Computed values

FeSi-type PtAl, substitutional Mn impurity at the Pt site, dopant: Mn, 6.25% by r²SCAN => density of states within about 0.4 eV of the Fermi level 0.164 states/eV per atom, spin polarisation near the Fermi level -31.73 %, net spin moment of the cell 4.24 μB, largest spin moment on one atom 3.919 μB
Ti₂C (P-3m1), neutral C vacancy, 27-site supercell by rMS-RPBEl => density of states within about 0.4 eV of the Fermi level 0.876 states/eV per atom
Hf₅Al₁₁ (P4mm), substitutional Sn impurity at the Al site (site 2 of 7), substitution level 1/22 by r²SCAN => density of states within about 0.4 eV of the Fermi level 0.348 states/eV per atom
A15 W3Si (Pm-3n) by WC => density of states within about 0.4 eV of the Fermi level 0.439 states/eV per atom
1T-TaS₂, substitutional Pb impurity at the Ta site, dopant: Pb, 5.56% by rVV10 (remark: doubtful: the cells may differ in a second way, such as a distortion that only some of them made, so their differences needn't come from the stated change) => density of states within about 0.4 eV of the Fermi level 0.396 states/eV per atom
Hf2GaC (R3m), neutral Hf vacancy (site 2 of 2), 28-atom cell by WC => density of states within about 0.4 eV of the Fermi level 0.448 states/eV per atom
MgPt₇Sb₂P₂ (C2/m) by HSE12s => density of states within about 0.4 eV of the Fermi level 0.342 states/eV per atom
MoAl₅ (P6₃22), substitutional Zr impurity at the Mo site, substitution level 1/8 by HSE => density of states within about 0.4 eV of the Fermi level 0.159 states/eV per atom
Ti₄Ir₇Si₆ (Im-3m) by vdW-DF-cx => density of states within about 0.4 eV of the Fermi level 0.705 states/eV per atom
Y₆ZrO₁₂ (R-3), neutral O interstitial, 38-site supercell by HISS => density of states within about 0.4 eV of the Fermi level 0.463 states/eV per atom
Ca₂Ir₂GaAl (C2/c) by HSEsol => density of states within about 0.4 eV of the Fermi level 0.347 states/eV per atom
Mg₃Ag₂Al₇ (R-3m) by GGA-PBEsol => density of states within about 0.4 eV of the Fermi level 0.344 states/eV per atom
LaAg₆Al₂ (P4/mmm) by r²SCAN => density of states within about 0.4 eV of the Fermi level 0.399 states/eV per atom
Hf₈CN₇ (P2/m), neutral N vacancy (site 3 of 5), 32-site supercell by HISS => density of states within about 0.4 eV of the Fermi level 0.195 states/eV per atom
Mg₃AgIn₁₂ (P4/mmm), neutral Mg vacancy (site 1 of 2), 32-site supercell by r²SCAN => density of states within about 0.4 eV of the Fermi level 0.411 states/eV per atom
ZnGa₈Al₂ (P4/mmm), neutral Ga vacancy (site 2 of 3), 33-site supercell by r²SCAN => density of states within about 0.4 eV of the Fermi level 0.363 states/eV per atom
YZn6Ga2 (P4/mmm) by AM05 => density of states within about 0.4 eV of the Fermi level 0.250 states/eV per atom
CoPt₇ (Fm-3m) by OFR2 => density of states within about 0.4 eV of the Fermi level 1.162 states/eV per atom, spin polarisation near the Fermi level -15.72 %, largest spin moment on one atom 2.214 μB, energy of mixing from Co and Pt in the Fm-3m structure -45.88 meV/atom
MgIn₈Bi₆ (R-3), neutral In vacancy (11-fold site), 30-site supercell by GGA-PBEsol => density of states within about 0.4 eV of the Fermi level 0.405 states/eV per atom
RhCu₃Ga₃ (P6₃/m) by AM05 => density of states within about 0.4 eV of the Fermi level 0.358 states/eV per atom
Ta₁₂FeOsRu₂ (Cm) by DFT-LDA => density of states within about 0.4 eV of the Fermi level 0.654 states/eV per atom
Ta4V2Si5 (C2/c), Ge substituting for Si (next to 3 Si, 5 Ta and 2 V), 1 in 20 by HSE => density of states within about 0.4 eV of the Fermi level 0.406 states/eV per atom
D019 Fe₃Ga (P6₃/mmc), substitutional Au impurity at the Ga site, substitution level 1/6 by DFT-LDA => density of states within about 0.4 eV of the Fermi level 1.075 states/eV per atom, spin polarisation near the Fermi level -13.41 %, net spin moment of the cell 39.65 μB, largest spin moment on one atom 2.228 μB
Ca5Cu2In (Fmmm) by DFT-LDA => density of states within about 0.4 eV of the Fermi level 0.696 states/eV per atom
HfV₂WN₂ (P4mm), substitutional P impurity at the N site (next to 4 Hf, 1 V and 1 W), dopant: P, 25% by GGA-PBEsol => density of states within about 0.4 eV of the Fermi level 0.638 states/eV per atom
YNiZn11 (P-1) by WC => density of states within about 0.4 eV of the Fermi level 0.362 states/eV per atom
TaMoSe₄ (Pmma), substitutional S impurity at the Se site (next to 2 Mo and 1 Ta), substitution level 1/16 by HSE06+D3(BJ) (remark: doubtful: the cells may differ in a second way, such as a distortion that only some of them made, so their differences needn't come from the stated change) => density of states within about 0.4 eV of the Fermi level 0.294 states/eV per atom
VNbMo₂O₁₀ (P4mm), neutral O interstitial, 28-site supercell by GGA-PBEsol => density of states within about 0.4 eV of the Fermi level 0.107 states/eV per atom, spin polarisation near the Fermi level 34.58 %, net spin moment of the cell 1.746 μB, largest spin moment on one atom 0.544 μB
Ni₂In₃ (P-3m1), substitutional Ta impurity at the Ni site, substitution level 1/12 by DFT-LDA => density of states within about 0.4 eV of the Fermi level 0.433 states/eV per atom
La₂Pd₄Ga₃Al (P-4m2), neutral Pd vacancy (site 3 of 3), 30-site supercell by HSEsol => density of states within about 0.4 eV of the Fermi level 0.563 states/eV per atom
Mn₆N (C2/m), neutral Mn-on-N antisite defect, 28-site supercell by HSE => density of states within about 0.4 eV of the Fermi level 0.653 states/eV per atom
In₅N₂As₃ (Cm) by HSE => density of states within about 0.4 eV of the Fermi level 0.025 states/eV per atom